Computed values

SnCu₃ (P6₃/mmc, no. 194), (0001) facet, 4.2 Å slab by LDA (VWN) → density of states within about 0.2 eV of the Fermi level 0.501 states/eV per atom
Pd, (001) thin film, ≈14 Å thick, Pd → Pt substitution at the outermost Pd sites by DFT-PBE → density of states within about 0.2 eV of the Fermi level 2.224 states/eV per atom
Si2CGe (P3m1), (11-20) surface, 5.2 Å film by DFT-r2SCAN → density of states within about 0.2 eV of the Fermi level 0.134 states/eV per atom
TaNbRu2 (P4/mmm), (110) surface, 10.7 Å film by DFT-r2SCAN (remark: doubtful) → density of states within about 0.2 eV of the Fermi level 0.903 states/eV per atom
PtRh (P4/mmm, no. 123) by DFT-PBE → density of states within about 0.2 eV of the Fermi level 1.834 states/eV per atom
Zr₂Hf₂N₃ (R3m, no. 160), (112̄0) facet, 8.0 Å slab by DFT-PBE → density of states within about 0.2 eV of the Fermi level 0.539 states/eV per atom
CoSr₂H₆ (Fm3̄m, no. 225), (111) facet, 17.2 Å slab by DFT-PBEsol → density of states within about 0.2 eV of the Fermi level 0.204 states/eV per atom
ordered W₀.₇₅Mo₀.₂₅Si₂ (Cmmm, no. 65), (010) facet, 7.9 Å slab by DFT-PBE (remark: doubtful) → density of states within about 0.2 eV of the Fermi level 0.548 states/eV per atom
SnNiCuAg (F4̄3m, no. 216) by DFT-r2SCAN → density of states within about 0.2 eV of the Fermi level 0.375 states/eV per atom, mean Fermi velocity 8.859 10⁵ m/s, shear modulus (Hill average) 30.81 GPa, Young's modulus (Hill average) 85.76 GPa, elastic constant C11 143.2 GPa, elastic constant C12 126.2 GPa
FeSi-type SnRh, (001) facet, 5.1 Å slab by optB88-vdW → density of states within about 0.2 eV of the Fermi level 0.549 states/eV per atom
ordered BaGe₀.₅Si₀.₅ (Amm2, no. 38) by AM05 → density of states within about 0.2 eV of the Fermi level 0.328 states/eV per atom
Ni₂B (I4/mcm, no. 140), (101) facet, 6.4 Å slab by DFT-PBEsol → density of states within about 0.2 eV of the Fermi level 0.646 states/eV per atom
MnCuCdAl (P4mm) by WC → density of states within about 0.2 eV of the Fermi level 0.412 states/eV per atom, mean Fermi velocity 4.723 10⁵ m/s, spin polarisation near the Fermi level -8.36 %, largest spin moment on one atom 2.661 μB
Ti₂ZrN₃ (Immm, no. 71), (010) facet, 4.4 Å slab by DFT-PBE → density of states within about 0.2 eV of the Fermi level 0.547 states/eV per atom
Ru2PAs (Pmn21), (100) surface, 9.6 Å film by DFT-PBE → density of states within about 0.2 eV of the Fermi level 0.683 states/eV per atom
TaSSe (P21/m) by rev-vdW-DF2 → density of states within about 0.2 eV of the Fermi level 0.475 states/eV per atom
L12 PtCu₃, (111) facet, 8.5 Å slab by DFT-PBEsol → density of states within about 0.2 eV of the Fermi level 0.379 states/eV per atom
C3Si5 (R3m), (11-20) surface, 6.4 Å film by DFT-r2SCAN → density of states within about 0.2 eV of the Fermi level 0.196 states/eV per atom
TaGeC₂ (P6₃mc, no. 186), (101̄0) facet, 14.1 Å slab by r2SCAN+rVV10 → density of states within about 0.2 eV of the Fermi level 0.204 states/eV per atom
Au (Fm-3m), (001) surface, 10.2 Å film by DFT-PBEsol → density of states within about 0.2 eV of the Fermi level 0.265 states/eV per atom
ordered Hf₀.₅Zr₀.₅Si (Pmc2₁, no. 26), (010) facet, 15.9 Å slab by DFT-PBEsol → density of states within about 0.2 eV of the Fermi level 0.572 states/eV per atom
D023 ZrAl3 (I4/mmm), (100) surface, 4.0 Å film by MS2 → density of states within about 0.2 eV of the Fermi level 0.558 states/eV per atom
umangite (Cu₃Se₂), (100) facet, 12.5 Å slab by r2SCAN+D3(BJ) → density of states within about 0.2 eV of the Fermi level 0.669 states/eV per atom
ZnNiLa (P6̄2m, no. 189), (101̄0) facet, 18.5 Å slab by DFT-PBE → density of states within about 0.2 eV of the Fermi level 0.747 states/eV per atom
ordered Hf₀.₅Ti₀.₅SeTe (Pm, no. 6) by r2SCAN+D3(BJ) → density of states within about 0.2 eV of the Fermi level 0.275 states/eV per atom
ordered TaAs₀.₅P₀.₅ (Imm2, no. 44) by DFT-PBEsol → density of states within about 0.2 eV of the Fermi level 0.134 states/eV per atom, shear modulus (Hill average) 113.1 GPa, Young's modulus (Hill average) 286.5 GPa
tetragonal CrB (I41/amd), (110) surface, 6.1 Å film by revPBE (remark: doubtful) → density of states within about 0.2 eV of the Fermi level 0.750 states/eV per atom
SnAlY₂Ge₂ (C2/m, no. 12) by DFT-PBEsol → density of states within about 0.2 eV of the Fermi level 0.411 states/eV per atom
W₂Ta, (001) thin film, thickness ≈ 14 Å, indexed as {110} in the underlying cubic cell, Nb substituted for the outermost W by DFT-PBEsol → density of states within about 0.2 eV of the Fermi level 0.753 states/eV per atom
PdSi (Pmmn, no. 59), (001) facet, 15.0 Å slab by r2SCAN+rVV10 → density of states within about 0.2 eV of the Fermi level 0.165 states/eV per atom
SnZrSe₄ (P2/m, no. 10) by vdW-DF-cx → density of states within about 0.2 eV of the Fermi level 0.238 states/eV per atom
CuSr₂O₃ (Immm, no. 71), (010) facet, 4.0 Å slab by DFT-PBE → density of states within about 0.2 eV of the Fermi level 0.711 states/eV per atom